## SiHMe3 adsorbed on bare Pt(111), coverage 0.94 per nm², intact
r²SCAN+rVV10 results
remark: at best metastable, as a reacted form is lower in r2SCAN+rVV10
shortest bond length between an H atom of the adsorbate and an Pt atom of the surface: 2.28 angstrom
maximum adsorption-induced C–H bond length change: 0.016 angstrom